Simulation summary

Formula  Symmetry  Case  Method  Result  lab value
In2Ga3P5  I-4m2  on the lattice of In2Ga3As5  HISS+SOC  computed min. direct gap 1.485 eV  Ga0.6In0.4P (alloy, F-43m): band gap = 1.85 eV (approximate, 30-35 nm film made by In ion implantation into GaP(111) and annealing)
GaAl3Zn2O8  R-3m  -  GGA-PBEsol  K_0 198 GPa  -